Simulation summary

Task: estimate the WC result for orthorhombic NdRh2Cd [Pmma].
Answer: electronic density of states near the Fermi level (within about 0.2 eV) 6.450 states/eV per atom

Q: What does MACE-MPA-0 (machine-learned potential) give for CoSnBiSb [Pm]?
A: The average volume per atom is 29 Å^3/atom.